DFT results

DFT-PBEsol run on magnesium acetylide in P42/mnm, (110) surface, 11.1 Å thick finished: ionization potential = 6.30 eV
DFT-HSE06 run on GaAl3BAs5 in Imm2, (100) surface, 7.7 Å film finished: ionization potential = 5.42 eV